r2SCAN+U+rVV10 gives Cu₃Fe₄NdO₁₂ [Im3̄] a shear modulus μ of 105 GPa and an E of 270 GPa.
r2SCAN+rVV10 predicts that BaBi2O(BO3)2 [P63/m] has a shear modulus μ of 28 GPa and an E of 74 GPa.